{"formula": "bare a-InGaZnO4", "case": "F atom (bonded to Xe, and to Ga of the surface) of intact adsorbed XeF2, adsorbate coverage of 0.86 per nm²", "xc": "HSE06 ΔSCF on r2SCAN+rVV10 geometries", "remark": "not checked against measurements; one small patch, and a learned potential made the glass; at best metastable, as a reacted form is lower; less sure, as electrons probably drifted into a level that the hole pulls down", "F 1s CLS vs. Xe-bonded F in gas-phase XeF2 [eV]": 0.11}
{"formula": "amorphous In-Ga-Zn oxide (In:Ga:Zn = 1:3:6)", "case": "O atom (bonded to 1 Ga and 2 Zn; 2.99 Å from the defect) at an O vacancy (charge 0; the missing O was bonded to 1 Ga and 3 Zn; nearest metals Ga at 1.6 Å, Zn at 1.6 Å, Zn at 1.9 Å, Zn at 2.5 Å and Zn at 3.3 Å)", "xc": "HSE06 on r2SCAN geometries", "remark": "such values missed their lab check; a learned potential made the glass", "C_Q (e²qQ/h) of ¹⁷O [MHz]": 5.74}